crystal & symmetry & functional & ΔH$_{f}$ [eV atom⁻¹] \\
\hline
Au$_{5}$Cu$_{4}$Fe & P4/mmm, no. 123 & r2SCAN & 0.0 \\
InZr$_{2}$Y & Cmcm, no. 63 & r2SCAN & -0.3 \\
IrBiS & Pca2$_{1}$, no. 29 & r2SCAN & -0.3 \\
Bi$_{6}$PbS$_{10}$ & R-3m, no. 166 & r2SCAN+rVV10 & -0.4 \\
AlGaNb$_{2}$ & P2$_{1}$/m, no. 11 & r2SCAN & -0.4 \\
IrIn6Bi2 & Amm2 & r2SCAN+rVV10 & -0.1 \\
SnZr$_{6}$Te & Pm-3, no. 200 & r2SCAN & -0.4 \\
Sn2PTe & R-3m & r2SCAN+rVV10 & -0.1 \\
VSc$_{2}$B$_{6}$ & P6/mmm, no. 191 & r2SCAN & -0.9 \\
InPdHo & P-62m, no. 189 & r2SCAN & -0.9 \\
MgSr$_{8}$ & I4/mmm, no. 139 & r2SCAN & 0.0 \\
GaAuNi & Cmcm, no. 63 & r2SCAN & -0.2 \\
CuSbTeO6 & P-31c & r2SCAN+U & -1.2 \\
Ag$_{5}$Mg$_{7}$Ca & Imm2, no. 44 & r2SCAN & -0.2 \\
AgNdAs$_{2}$ & Pnma, no. 62 & r2SCAN & -0.9 \\
Y2Ir2Cu & Immm & r2SCAN & -0.7 \\